First-principles data

DFT (LDA) run on Hf0.5Zr0.5O2:Gd (Pca2₁, 6.25% cation-site substitution, 1.56% of O sites vacant for charge balance), stress-free, one quasi-random Hf15Zr15Gd2O63 cell, lowest unconstrained path found for polarization reversal in 32 formula units (remark: not checked against measurements) finished: ferroelectric switching energy barrier = 36.2 meV per formula unit
DFT (PBEsol) run on wurtzite-type GaN with boron substituted on 16.7% of the cation sites, stress-free, one quasi-random Ga40B8N48 cell, lowest unconstrained path found for polarization reversal in 48 formula units (remark: not checked against measurements) finished: ferroelectric switching energy barrier = 107.8 meV per formula unit
HSE06 on r2SCAN+rVV10 geometries run on Zn/Mo co-substituted wurtzite GaN with cation-site fractions of 12.5% Zn and 4.17% Mo, stress-free, one quasi-random Ga40Zn6Mo2N48 cell, lowest unconstrained path found for polarization reversal in 48 formula units (remark: not checked against measurements) finished: ferroelectric switching energy barrier = 92.8 meV per formula unit
DFT (r2SCAN) run on polar orthorhombic (Pca21) HfO2 with Y on 12.5% of the cation sites and F on 6.25% of the anion sites, stress-free, one quasi-random Hf28Y4O60F4 cell, uniform polarization reversal with oxygen crossing the cation planes, through Pbcm (remark: not checked against measurements) finished: ferroelectric switching energy barrier = 163.8 meV per formula unit, energy of the switched state referenced to the as-built state, dopants staying on the same sites = 10.2 meV per formula unit, half the switched polarization along c = 64.5 μC cm⁻²
r2SCAN+rVV10 run on polar orthorhombic Hf0.5Zr0.5O2 with Ce substituting for 6.25% of the cations, (111) film at -3% biaxial strain, one quasi-random Hf15Zr15Ce2O64 cell, uniform polarization reversal with the polar and spacer layers swapping roles (remark: not checked against measurements) finished: ferroelectric switching energy barrier = 19.6 meV per formula unit, energy of the switched state referenced to the as-built state, dopants staying on the same sites = -1.6 meV per formula unit, half the switched polarization along c = 54.7 μC cm⁻², spontaneous polarisation normal to the film surface, P_s,⊥ = 33.1 μC cm⁻²
DFT (PBEsol) run on polar orthorhombic (Pca21) HfO2 with Sr on 6.25% of the cation sites and compensating vacancies on 3.12% of the O sites, with the dopants filling adjacent cation planes in turn, normal to the polar phase's b axis, stress-free, Hf30Sr2O62 cell, uniform polarization reversal with the polar and spacer layers swapping roles (remark: not checked against measurements) finished: ferroelectric switching energy barrier = 89.6 meV per formula unit, energy of the switched state referenced to the as-built state, dopants staying on the same sites = 43.6 meV per formula unit, half the switched polarization along c = 44.4 μC cm⁻²
r2SCAN+rVV10 run on ferroelectric orthorhombic phase of ZrO2 with 12.5% Ce on cation sites, the dopants in a cluster of adjacent sites, stress-free, Zr28Ce4O64 cell, lowest unconstrained path found for polarization reversal in 32 formula units (remark: not checked against measurements) finished: ferroelectric switching energy barrier = 20.5 meV per formula unit
HSE06 on r2SCAN+rVV10 geometries run on wurtzite GaN with Hf on 6.25% of the cation sites and compensating vacancies on 2.08% of the cation sites, stress-free, one quasi-random Ga44Hf3N48 cell, uniform polarization reversal through the layered hexagonal structure (remark: not checked against measurements) finished: ferroelectric switching energy barrier = 382.2 meV per formula unit